Simulation summary

compound  symmetry  system  measured  method  remark  surface formation energy [J/m2]
In5P4As  Imm2  (100) surface, 4.2 Å film  -  MACE-MPA-0 (machine-learned potential)  -  0.46
rutile MnF2  P42/mnm  (001) surface, 8.3 Å film  -  PBEsol  not the ground state  0.61
face-centered cubic iridium  -  (001) surface, film 11.6 angstroms in thickness  -  MEAM (force field)  -  2.91
yttrium oxide (Y₂O₃)  R3̄c, #167  (0001) surface, film 12.7 angstroms in thickness  Y2O3 (cubic, Ia-3): mean surface energy = 1.66 J/m² (surface enthalpy)  SevenNet-l3i5 (machine-learned potential)  -  1.28